{"compound": "InAlN2", "space_group": "R-3m", "method": "WC", "atomic volume [Å^3/atom]": 10}
{"compound": "ZnO", "space_group": "F-43m", "system": "+3% uniaxial strain along [111]", "method": "GGA-PBEsol", "calculated E_g (direct) [eV]": 0.522, "expt.": "unstrained ZnO (zinc blende, F-43m): band gap 3.27 eV"}
{"compound": "orthorhombic Ba2Lu2Mn4O11", "space_group": "Cmmm", "method": "r2SCAN meta-GGA", "largest on-site spin moment [Bohr magnetons]": 3.720}
{"compound": "In4PAs2Sb", "space_group": "Cm", "method": "GGA-PBE", "remark": "doubtful", "Voigt–Reuss–Hill shear modulus [GPa]": 24.22, "isotropic Young's modulus in the Voigt–Reuss–Hill (VRH) scheme [GPa]": 61.97, "isotropic Poisson ratio (VRH)": 0.280, "empirically estimated Vickers hardness [GPa]": 3.657, "longitudinal wave velocity of the polycrystalline aggregate [km s⁻¹]": 3.901, "polycrystalline transverse sound velocity [km s⁻¹]": 2.158}